First-principles data

bixbyite indium(III) oxide, Zr on the In site paired with Zn on the In site (ZrIn–ZnIn), most favourable atomic arrangement for each defect charge / HSEsol (remark: not checked against measurements) / lowest eigenvalue of the elastic dipole tensor in charge state 0 (positive for lattice expansion) -6.1 eV / intermediate principal elastic dipole component, charge 0 (sign convention: positive = expansive) -4.9 eV / largest principal value of the elastic dipole tensor in charge state 0 (positive for lattice expansion) -4.7 eV
SiO2 glass with six Si atoms per OH group (represented by Si36O75H6), reaction Si-OH + CH3OH → Si-OCH3 + H2O of one molecule with one Si-OH bond, minimum over the sampled bonds of this type / rev-vdW-DF2 on r²SCAN+rVV10 geometries (remark: barely checked against measurements; the glass is a bond-switching model; probably about 0.2 eV too low, to judge by coupled cluster on molecules) / barrier height ΔE‡ relative to the infinitely separated molecule and glass 0.42 eV
gaseous CF3CH2, name: 2,2,2-trifluoroethyl radical / binary-encounter-Bethe (BEB) theory on G0W0 levels//ωB97X-D3(BJ) (remark: not checked against measurements) / total ionization cross section at an incident electron energy of 100 eV 7.44 Å² / total ionization cross section at an incident electron energy of 200 eV 6.70 Å² / total ionization cross section at an incident electron energy of 500 eV 4.36 Å² / total ionization cross section at an incident electron energy of 1000 eV 2.76 Å²
CdMg3Te4 in P-43m, Be on the Cd site (BeCd), chemically ordered alloy, elemental reservoirs (Δμi = 0 for all species) / rev-vdW-DF2 with HSE06 band edges (remark: not checked against measurements) / formation energy ΔEf with the Fermi level at the center of the bandgap 0.28 eV / preferred defect charge q with the electron chemical potential at mid-gap 0.00 e
HZO (HfZrO4) in Cmmm, Pt interstitial (Pt_i) / r²SCAN with HSE06 band edges (remark: a further charge may be stable; a lower state may be missing; the carriers may be the host's own; a charge may not be stable) / minimum stable charge q_min -4 e
a-In-Zn-O (cation ratio In:Zn = 1:5), Zn atom (bonded to 4 O; 3.23 Å from the defect) at an O vacancy holding one H (charge +1; as H on metal; the missing O was bonded to 4 Zn; nearest metals Zn at 1.9 Å, Zn at 1.9 Å, Zn at 2.1 Å, Zn at 2.6 Å and Zn at 3.2 Å) / r²SCAN (remark: not checked against measurements; a learned potential made the glass; without the cell's charged background, about 0.2 eV higher per unit of positive charge; with the core hole its sign may differ) / Zn 1s binding energy shift in the initial-state approximation, relative to the Zn mean in the pristine film 0.15 eV / Zn 1s BE shift (initial state only, same atom, defective minus pristine) 0.11 eV
tantalum disilicide (TaSi2) in P6222, C40-type structure, tensile axis [0001], uniaxial stress state / r²SCAN / ε_trans along [2-1-10] at ε_axial = +1% -0.2 % / ε_trans along [2-1-10] at ε_axial = +2.5% -0.5 % / ε_trans along [2-1-10] at ε_axial = +5% -1.0 % / ε_trans along [2-1-10] at ε_axial = +7.5% -1.5 % / ε_trans along [2-1-10] at ε_axial = +10% -1.9 % / ε_trans along [2-1-10] at ε_axial = +12.5% -2.2 %
amorphous In-Ga-Zn oxide (In:Ga:Zn = 1:4:1), O atom (bonded to 1 In and 2 Ga; 3.36 Å from the defect) at an O vacancy (charge +2; the missing O was bonded to 2 Ga and 1 Zn; nearest metals Ga at 1.9 Å, Zn at 2.1 Å, Ga at 2.6 Å, Ga at 3.4 Å and Ga at 3.4 Å) / r²SCAN (remark: such values missed their lab check; a learned potential made the glass; includes a lasting rearrangement of the glass) / electric quadrupole coupling constant C_Q of the O-17 nucleus 4.65 MHz / ηQ 0.71